{"compound": "cubic Si", "space_group": "Fd-3m", "system": "constant hydrostatic P = −2 GPa, tension ∥ [111], other σ_ij relaxed, σ and ε referenced to the state under P alone", "method": "HSE06 on r2SCAN geometries", "remark": "on a coarse k-mesh that may miss the band edges", "bandgap at the r2SCAN peak stress [eV]": 0.00}